With r2SCAN+U, we obtain for CrF6GaTl2 in Pmmn an EFG Vzz (Tl) of 8.94 ×10²¹ V/m², an EFG asymmetry parameter η at the Tl site of 0.64, an EFG Vzz (Ga) of -6.32 ×10²¹ V/m², an EFG asymmetry parameter η at the Ga site of 0.57, an abs(CQ) for Ga of 26.1 MHz and a frequency of the uppermost Ga NQR line of 13.7 MHz.
Calculations on CrFe3P4 in Pm with r²SCAN yield a net magnetization of 0.00 μB/atom.
With r²SCAN, we obtain for GaSbTi4 in P4/mcc a Fermi-level DOS projected onto Ti 3d orbitals (per eV per Ti atom) of 0.73, a Fermi-level DOS projected onto Ga 4s orbitals (per eV per Ga atom) of 0.003, a Fermi-level DOS projected onto Ga 4p orbitals (per eV per Ga atom) of 0.12, a Fermi-level DOS projected onto Sb 5s orbitals (per eV per Sb atom) of 0.007 and a Fermi-level DOS projected onto Sb 5p orbitals (per eV per Sb atom) of 0.068.
With r2SCAN+rVV10 shifted to the HSE06 gap, we obtain for Bi10Ca2O17 in Cm a static index of refraction (electronic only) of 2.32, a high-frequency dielectric constant ε∞ of 5.40, a 589 nm refractive index of 2.49, a zero-frequency electronic birefringence Δn(0) of 0.086, a birefringence Δn at 589 nm of 0.103 and a direct absorption onset at α = 1 μm⁻¹ of 2.43 eV.